DFT results

r2SCAN run on Σ17 (530)/[001] symmetric tilt GB in B1-MgO (remark: not checked against measurements; a lower structure may exist) finished: grain boundary energy = 1.910 J/m², excess volume per area = 1.47 Å